Cu$_{2}$Ge$_{4}$HfTa [P4mm] by r2SCAN => volume per atom 15.6 Å³ per atom
BiPt$_{4}$Te$_{8}$ [R$\bar{3}$m] by r2SCAN+rVV10 => Bi 6s electron count per atom (filled states) 1.9, E$_{F}$-referenced center of mass of the occupied Bi 6s partial DOS -11.11 eV, Bi 6p electron count per atom (filled states) 2.9, Pt 5d electron count per atom (filled states) 8.8, E$_{F}$-referenced center of mass of the occupied Pt 5d partial DOS -4.20 eV, Te 5s electron count per atom (filled states) 1.9
CuScZn [Amm2] by r2SCAN => average Sc Bader charge 1.48 e, average Cu Bader charge -0.86 e, average Zn Bader charge -0.62 e
C$_{14}$H$_{26}$N$_{2}$O$_{8}$ [C2] by r2SCAN+rVV10 => K$_{0}$ 21 GPa
Al$_{4}$CaNi$_{2}$Sc [Amm2] by r2SCAN => ρλ along the worst axis 19.4 ×10⁻¹⁶ Ω m²
Br$_{6}$H$_{8}$N$_{2}$Pt [Fm$\bar{3}$m] by r2SCAN+rVV10 => nearest-neighbour bond length d(N–H) 1.03 Å, nearest-neighbour bond length d(Pt–Br) 2.48 Å
Li7Cu6O12 [P-1] by r2SCAN => DOS at E$_{F}$ 0.17 per eV per atom
BaGe$_{2}$Ni$_{5}$ [Immm] by r2SCAN => average Ba Bader charge 1.15 e, average Ni Bader charge -0.17 e, average Ge Bader charge -0.15 e